Calculated properties

DD-PBE0 on HSE06 geometries gives an iron substitutional on yttrium in cubic Y₂O₃ (defect charge +2, S = 3/2, Y position (6 × O, d_avg = 2.28 Å), ~S₆ point symmetry) an integrated spin density summed over all Fe sites of 3.34 electrons, an integrated spin density summed over all O sites of -0.37 electrons and an integrated spin density summed over all Y sites of 0.03 electrons.